α-PdCl2(110), reaction Pd(hfac)2* → Pd vacancy + Pd(hfac)2(g) at a top Pd atom (originally bonded to 4 Cl), 1.55 nm² cell by rev-vdW-DF2//r2SCAN+rVV10 (remark: not checked against measurements; a state may be metastable) → desorption energy of the etching product 1.25 eV
rutile SnO2(110) fluorinated to a coverage of 9.3 F atoms/nm², reaction Sn(Me2amd)3* + F* → Sn vacancy + SnF(Me2amd)3(g) (Me2amd = N,N'-dimethylacetamidinate) at a top Sn atom (originally bonded to 5 O and 1 F), 1.29 nm² cell by HSE06-D3(BJ)//r2SCAN+rVV10 (remark: not checked against measurements; a state may be metastable; crowded by its periodic images; sensitive to the slab's thickness) → desorption energy of the etching product 3.39 eV
LaF3 (0001) surface, reaction La(NH2)2* + F* → La vacancy + LaF(NH2)2(g) at a top La atom (originally bonded to 9 F), 1.33 nm² cell by rev-vdW-DF2//r2SCAN+rVV10 (remark: not checked against measurements; a state may be metastable) → desorption energy of the etching product 5.30 eV
F-terminated m-ZrO2(-111) (18.0 F nm⁻²), reaction Zr(SCH3)* + 3 F* → Zr vacancy + ZrF3(SCH3)(g) at a top Zr atom (originally bonded to 6 F; already out on the surface, 6.4 Å from its lattice site), in a rebuilt form of the surface, 1.33 nm² cell by HSE06-D3(BJ)//r2SCAN+rVV10 (remark: not checked against measurements; the surface has many rebuilt forms, and lower ones may exist; the surface is metastable, as it has a lower form) → desorption energy of the etching product 2.77 eV